{"compound": "TlPd2TiO5", "space_group": "Pmmm", "method": "r²SCAN", "energy above the convex hull of competing phases [meV per atom]": 104, "electronic density of states at the Fermi level N(E_F) [per eV per atom]": 0.21}
{"compound": "SnSrCs2I6", "space_group": "#14", "method": "r²SCAN", "energy above the convex hull of competing phases [meV per atom]": 11, "cohesive energy (E_coh) [eV per atom]": 2.88}
{"compound": "Hf3PtC2", "space_group": "C2/m", "method": "r²SCAN", "energy above the convex hull of competing phases [meV per atom]": 80, "electronic density of states at the Fermi level N(E_F) [per eV per atom]": 0.31}
{"compound": "Ir3HoB", "space_group": "#221", "method": "r²SCAN", "remark": "with spin-orbit coupling", "energy above the convex hull of competing phases [meV per atom]": 44}